Calculated properties

Formula; Symmetry; Functional; Result
NbKRbBr6; P-31c; r²SCAN+rVV10; "conduction-band density-of-states effective mass 4.1 m_e; effective conduction band density of states (300 K) 2e+20 cm^-3; energy offset of the next same-spin conduction band 0.00 eV; energy of the opposite-spin conduction band minimum above the CBM 0.46 eV; effective mass (holes) 6.5 m_e; effective hole mass for density of states calculations 3.9 m_e"
C18H30Cl2O2P2PtS2; P-1; r²SCAN+rVV10; "conduction-band density-of-states effective mass 5.6 m_e; effective conduction band density of states (300 K) 3.3e+20 cm^-3; energy separation between the two lowest conduction bands 0.52 eV; effective mass (holes) 3.5 m_e; effective hole mass for density of states calculations 4.8 m_e; effective density of states at the valence band edge at 300 K 2.6e+20 cm^-3"
MgCa2Rb3Cl9; P-3m1; r²SCAN+rVV10; "conduction-band density-of-states effective mass 0.41 m_e; effective conduction band density of states (300 K) 6.6e+18 cm^-3; energy separation between the two lowest conduction bands 0.41 eV; effective mass (holes) 2.2 m_e; effective hole mass for density of states calculations 8.3 m_e; effective density of states at the valence band edge at 300 K 6e+20 cm^-3"
In3CdK3Br8; R-3m; r²SCAN+rVV10; "conduction-band density-of-states effective mass 0.98 m_e; effective conduction band density of states (300 K) 2.4e+19 cm^-3; energy separation between the two lowest conduction bands 0.32 eV; effective mass (holes) 1.7 m_e; effective hole mass for density of states calculations 2.4 m_e; effective density of states at the valence band edge at 300 K 9.1e+19 cm^-3"
CdLi2Cs2F6; C2/m; r2SCAN meta-GGA; "conduction-band density-of-states effective mass 0.58 m_e; effective conduction band density of states (300 K) 1.1e+19 cm^-3; energy separation between the two lowest conduction bands 2.44 eV; effective mass (holes) 6.9 m_e; effective hole mass for density of states calculations 10 m_e; effective density of states at the valence band edge at 300 K 8.5e+20 cm^-3"
U2Lu3O10; C2/m; r²SCAN+U; "conduction-band density-of-states effective mass 3.4 m_e; effective conduction band density of states (300 K) 1.5e+20 cm^-3; energy offset of the next same-spin conduction band 0.55 eV; energy of the opposite-spin conduction band minimum above the CBM 0.94 eV; effective mass (holes) 8.5 m_e; effective hole mass for density of states calculations 12 m_e"
PdCrSbO6; P42nm; r²SCAN+U; "conduction-band density-of-states effective mass 2.1 m_e; effective conduction band density of states (300 K) 7.6e+19 cm^-3; energy offset of the next same-spin conduction band 0.00 eV; effective mass (holes) 12 m_e; effective hole mass for density of states calculations 14 m_e; effective density of states at the valence band edge at 300 K 1.4e+21 cm^-3"
zinc silicate-V; -; r2SCAN meta-GGA; "conduction-band density-of-states effective mass 0.33 m_e; effective conduction band density of states (300 K) 4.8e+18 cm^-3; energy separation between the two lowest conduction bands 2.48 eV; effective mass (holes) 1.6 m_e; effective hole mass for density of states calculations 3.1 m_e; effective density of states at the valence band edge at 300 K 1.4e+20 cm^-3"
NbTiLaO6; Pna2_1; r2SCAN meta-GGA; "conduction-band density-of-states effective mass 4.5 m_e; effective conduction band density of states (300 K) 2.4e+20 cm^-3; energy separation between the two lowest conduction bands 0.00 eV; effective mass (holes) 4.0 m_e; effective hole mass for density of states calculations 7.8 m_e; effective density of states at the valence band edge at 300 K 5.5e+20 cm^-3"
CdCaRb2P2; Ibam; r²SCAN+rVV10; "conduction-band density-of-states effective mass 0.23 m_e; effective conduction band density of states (300 K) 2.8e+18 cm^-3; energy separation between the two lowest conduction bands 0.23 eV; effective mass (holes) 1.4 m_e; effective hole mass for density of states calculations 2.7 m_e; effective density of states at the valence band edge at 300 K 1.1e+20 cm^-3"
cuspidine-type Ga2Gd4O9; -; r2SCAN meta-GGA; "conduction-band density-of-states effective mass 0.49 m_e; effective conduction band density of states (300 K) 8.5e+18 cm^-3; energy offset of the next same-spin conduction band 0.63 eV; effective mass (holes) 3.1 m_e; effective hole mass for density of states calculations 3.7 m_e; effective density of states at the valence band edge at 300 K 1.8e+20 cm^-3"
ReCeRa2O6; Fm-3m; r²SCAN+U; "conduction-band density-of-states effective mass 7.6 m_e; effective conduction band density of states (300 K) 5.3e+20 cm^-3; energy offset of the next same-spin conduction band 0.06 eV; effective mass (holes) 0.95 m_e; effective hole mass for density of states calculations 1.9 m_e; effective density of states at the valence band edge at 300 K 6.6e+19 cm^-3"
Li3Mn2HP4O14; P1; r²SCAN+U; "conduction-band density-of-states effective mass 0.64 m_e; effective conduction band density of states (300 K) 1.3e+19 cm^-3; energy offset of the next same-spin conduction band 0.45 eV; effective hole mass for density of states calculations 15 m_e; effective density of states at the valence band edge at 300 K 1.4e+21 cm^-3; spacing between the uppermost valence band and the next one of like spin 0.17 eV"
BaAg2Pa2S7; I4/mmm; r²SCAN+rVV10; "conduction-band density-of-states effective mass 8.4 m_e; effective conduction band density of states (300 K) 6.1e+20 cm^-3; energy separation between the two lowest conduction bands 0.00 eV; effective mass (holes) 0.58 m_e; effective hole mass for density of states calculations 1.4 m_e; effective density of states at the valence band edge at 300 K 4.2e+19 cm^-3"
RhBa2KH8; P-3m1; r2SCAN meta-GGA; "conduction-band density-of-states effective mass 4.0 m_e; effective conduction band density of states (300 K) 2e+20 cm^-3; energy separation between the two lowest conduction bands 1.01 eV; effective mass (holes) 0.60 m_e; effective hole mass for density of states calculations 0.57 m_e; effective density of states at the valence band edge at 300 K 1.1e+19 cm^-3"
PbCs2TeSe; P2_1/m; r²SCAN+rVV10; "conduction-band density-of-states effective mass 1.4 m_e; effective conduction band density of states (300 K) 4.3e+19 cm^-3; energy separation between the two lowest conduction bands 0.91 eV; effective mass (holes) 1.1 m_e; effective hole mass for density of states calculations 2.7 m_e; effective density of states at the valence band edge at 300 K 1.1e+20 cm^-3"